monoclinic Ir3Ni3Cd8 (space group C2/m), (010) biaxial strain, ε = +2.4% by SevenNet-0 (machine-learned potential) -> atomic volume 18.0 A^3/atom
orthorhombic TiSi (space group Cmmm) by LDA -> unit-cell edge length a 3.587 Å, unit-cell parameter b 4.087 Å, c 3.766 Å, mass per unit volume 4.569 g/cm^3, average nearest-neighbor distance 2.600 Å, minimum first-shell distance around Si 2.600 Å [measured: TiSi (Pnma): density = 4.21 g/cm³ (X-ray)]